Calculated properties

HSE06 ΔSCF predicts that a Si atom (bonded to 3 O at 1.61 to 1.63 Å and 1 Si at 2.32 Å; bonded to the added O; 1.3 Å into the amorphous SiO2 from the interface) at a Si dangling bond (backed by two O and one Si) with added OH (charge 0; 1.6 Å into the amorphous SiO2 from the interface) in a stack of Si(110)–SiO2 interface (remark: atoms' shifts narrowly missed their lab check; one small model of the interface; the frozen core made Si's shifts 12% too large in test molecules; includes this model's interface dipole) has a Si 2p core-level shift relative to the mean binding energy inside defect-free Si of 2.31 eV.